According to r²SCAN+rVV10, Cu_6/(2×1)-O/Mo(110) (θ_O = 0.5 ML, O at 3-fold hollow sites) (lowest-energy flat-lying configuration) has a shortest Cu-Cu bond length in the cluster of 2.30 angstrom, a closest contact with a surface O atom of 1.96 angstrom, a cluster net charge from Bader analysis of 0.88 e, a Σm_Hirshfeld over the cluster atoms (spin only) of 0.0 Bohr magnetons and a cluster/support interaction energy with the isolated cluster kept at its adsorbed geometry (positive for attraction) of 8.94 eV.

At the RPBE level, a 3-atom Cu cluster on Co(0001) (lowest flat-lying form) shows a shortest Cu-Cu bond length in the cluster of 2.54 angstrom, a closest contact with a surface Co atom of 2.47 angstrom, a cluster net charge from Bader analysis of -0.03 e, a Σm_Hirshfeld over the cluster atoms (spin only) of 0.3 Bohr magnetons and a cluster/support interaction energy with the isolated cluster kept at its adsorbed geometry (positive for attraction) of 5.05 eV.

According to r²SCAN+rVV10, monolayer MoTe2 with an adsorbed Cu_5 cluster (most favorable stacked or standing-up configuration) has a shortest Cu-Cu bond length in the cluster of 2.37 angstrom, a closest contact with a surface Te atom of 2.63 angstrom, a cluster net charge from Bader analysis of 0.24 e, a Σm_Hirshfeld over the cluster atoms (spin only) of 0.5 Bohr magnetons and a cluster/support interaction energy with the isolated cluster kept at its adsorbed geometry (positive for attraction) of 3.48 eV.

At the r²SCAN+rVV10 level, Cu5/Si0.5Ge0.5(100)-(2×1):H (one H per surface dimer atom) (most favorable stacked or standing-up configuration) shows a shortest Cu-Cu bond length in the cluster of 2.29 angstrom, a closest contact with a surface H atom of 1.59 angstrom, a cluster net charge from Bader analysis of -0.07 e, a Σm_Hirshfeld over the cluster atoms (spin only) of 0.5 Bohr magnetons and a cluster/support interaction energy with the isolated cluster kept at its adsorbed geometry (positive for attraction) of 4.86 eV.